Simulation summary

With r²SCAN+rVV10, we obtain for O2 on the (101) surface of α-cristobalite SiO2 carrying 4.9 Si–CH3 groups per nm² (coverage 0.61 per nm², reacted: CH3O2 (with CH3 from the surface, on Si)) (remark: not checked against measurements; other products may be lower) an adsorption energy of the reacted state relative to the gas-phase molecule (negative if exothermic) of -1.64 eV.